Computed values

r2SCAN predicts that a neutral missing O atom (next to 1 V) in VRuMo2O10 (space group #75) (28 atoms/cell) has a D(E) averaged from about 0.4 eV below to about 0.4 eV above EF of 0.174 states/eV per atom and a maximum local spin moment of 1.427 μB. PBEsol gives an Al atom occupying a Co lattice site (site 2 of 3) in Ti6MoCo5 (space group #12) (site fraction 1/15) a D(E) averaged from about 0.4 eV below to about 0.4 eV above EF of 0.919 states/eV per atom, an electron spin polarization in an energy window around EF of 8.84 %, a total magnetic moment per cell of 4.965 μB and a maximum local spin moment of 0.667 μB. PBEsol predicts that Ni4Pd3Al (space group Fmmm) (remark: doubtful) has a D(E) averaged from about 0.4 eV below to about 0.4 eV above EF of 1.204 states/eV per atom. HSE06 gives a Ba atom occupying a La lattice site in La2Au3GaAl4 (space group #21) (site fraction 1/6) a D(E) averaged from about 0.4 eV below to about 0.4 eV above EF of 0.381 states/eV per atom. r2SCAN gives a neutral missing Ti atom in Ti2PtPd (space group #65) (32 atoms/cell) a D(E) averaged from about 0.4 eV below to about 0.4 eV above EF of 1.047 states/eV per atom. r2SCAN gives a neutral La vacancy in LaAg3Zn2 (space group P6/mmm) (36-atom cell) a D(E) averaged from about 0.4 eV below to about 0.4 eV above EF of 0.510 states/eV per atom. HSE06 predicts that Al substituting for Si in Sc5SiS4 (space group I4/m) (1 in 4) has a D(E) averaged from about 0.4 eV below to about 0.4 eV above EF of 0.329 states/eV per atom. SCAN+rVV10 gives a neutral Rh interstitial in BaRhAl6 (space group P4/mmm) (32-atom cell) a D(E) averaged from about 0.4 eV below to about 0.4 eV above EF of 0.373 states/eV per atom. r2SCAN+D3(BJ)+SOC gives Hf5Nb3In4 (space group #8) (remark: doubtful: the average over energy may be far from the value at the Fermi level itself, and can even change the other way) a D(E) averaged from about 0.4 eV below to about 0.4 eV above EF of 0.750 states/eV per atom. LDA gives HfZrAl (space group #194) a D(E) averaged from about 0.4 eV below to about 0.4 eV above EF of 0.877 states/eV per atom and a ΔH_mix relative to Zr2Al (P63/mmc) and Hf2Al (P63/mmc) of 8.689 meV atom⁻¹. HSE06 predicts that an Al atom occupying a Ga lattice site in Ir2InGa (space group #123) (site fraction 1/8) has a D(E) averaged from about 0.4 eV below to about 0.4 eV above EF of 0.251 states/eV per atom. r2SCAN predicts that a 2D slab of AgBrCl has a D(E) averaged from about 0.4 eV below to about 0.4 eV above EF of 0.772 states/eV per atom.